Al₂AsSb (Pmn2₁) was studied in GLLB-SC, where its hole effective mass (harmonic mean over directions) equals 0.359 m_0. beta-germanium nitride (starting from the P63 structure) was studied in GGA-PBEsol, where its ΔE relative to P63/m equals 0.00 meV/atom.